adsorbed BH₃ on Cu(111) | r²SCAN+rVV10//rev-vdW-DF2 (remark: the same calculation in rev-vdW-DF2 missed its lab check) | adsorption energy ΔE_ads (exothermic negative) -1.79 eV